Within PBEsol ΔSCF on r2SCAN+rVV10 geometries, an N atom (in C6H16HfN2O; bonded to 2 C and Hf; N-C 1.45 Å, N-Hf 2.05 Å) of the adsorbed product of the step O-Hf(NEtMe)3* + O → O-HfO(NEtMe)2* + NEtMe (earlier: Hf(NEtMe)4 binds at O-H and loses NEtMe as HNEtMe) on α-cristobalite SiO2(101) with 4.9 single silanols per nm² (coverage 0.61 per nm²) (remark: not checked against measurements; the product may have lower forms) is found to have a N 1s core-level shift relative to N bonded to 2 C and one Hf in gas-phase Hf(NEtMe)4 of 0.87 eV.
a single Ta adatom at a B step (with a triangular microfacet) of Hf(0001) was studied in PBEsol (remark: the same calculation in r2SCAN+rVV10 missed its lab check on barriers; the search for paths was incomplete; the adatom is metastable, as it's lower once it enters or rearranges the surface; a saddle lies slightly off the traced path; the saddle is unconfirmed), where its hop barrier on the terrace at the top of the step equals 0.046 eV, its step-edge (Ehrlich–Schwoebel) barrier for interlayer hopping, descent saddle minus terrace saddle equals 1.349 eV and its additional step-edge barrier for exchange descent, taken as descent saddle energy minus terrace saddle energy equals -0.086 eV.
Within RPBE//r2SCAN+rVV10, the reaction 1/2 Br2(g) → Br(surface) on Br adsorbed on clean Al(100), coverage 6.3 nm⁻² (1.27 nm² surface cell) (remark: r2SCAN+rVV10 missed its lab check; a rebuilt layer, which a real surface needn't reach) is found to have a coverage-averaged reaction energy, 0 → this coverage of -1.57 eV and an avg. reaction energy, initial coverage 3.1 nm⁻², final coverage as stated of -1.52 eV.
Within PBEsol ΔSCF on r2SCAN+rVV10 geometries, a C atom (bonded to 2 H and C, and to Si of the surface) of intact adsorbed C2H4 on clean β-Si3N4(0001) slab (adsorption density 0.67 nm⁻²) (remark: its lab check passed, but had no case like this; the surface is metastable, as it has a lower form) is found to have a C 1s core-level binding energy (CLBE, from the surface's pre-adsorption vacuum level, aligned to one measured peak) of 289.50 eV.
Within HSE06, the Ti_Hf-F_O complex in HfZrO4 in Pc, monoclinic (polar orthorhombic phase, Hf and Zr in alternate (001) planes, charge +2, spin 1/2, on the O site with 1 Hf and 2 Zr at a mean 2.11 Å, about C1 symmetry, nucleus: Ti with 6 O at 1.88 to 2.11 Å and 1 F at 2.44 Å, part of the defect, 2.1 Å from the atom with the most spin) (remark: not checked against measurements) is found to have a nuclear quadrupole coupling constant C_Q of ⁴⁷Ti of 46.5 MHz and an asymmetry parameter η of 0.13.
the elementary step Hf(NH)F* → Hf(NH)* + F* at the Hf/N-terminated (100) surface of HfN was studied in optB88-vdW//rev-vdW-DF2 (remark: this method puts whole depositions too far uphill), where its surface reaction energy ΔE, each adsorbate in its own cell equals 0.78 eV.
An O atom (bonded to 3 In; 2.73 Å from the defect) at interstitial H (charge -1; as H on metal; nearest metals Ga at 1.5 Å, Ga at 2.5 Å, Ga at 2.7 Å, In at 2.9 Å and In at 3.2 Å) in amorphous InGaZnO_x (In/Ga/Zn molar ratio 2/3/1) was studied in r2SCAN (remark: such values missed their lab check; a learned potential made the glass; usually not the lowest form at this charge), where its electric quadrupole coupling constant C_Q of the O-17 nucleus equals 6.06 MHz and its electric field gradient asymmetry parameter equals 0.32.
Within HSE06, Ir_Zn in ZnO (lowest-energy configuration for each charge state) (remark: not checked against measurements) is found to have a relaxation volume in charge state +3 with the Fermi level at the valence band maximum of 17.9 Å³, a relaxation volume of the defect with charge +3, electron chemical potential at the CBM of 25.6 Å³, a change in formation energy per unit tensile biaxial strain in the (001) plane for charge state +3 with the Fermi level at the valence band maximum of -258 meV/% and a strain sensitivity of the charged-state formation energy at the VBM, q = +3, uniaxial tensile stress along [100], signed per unit tensile strain of -73 meV/%.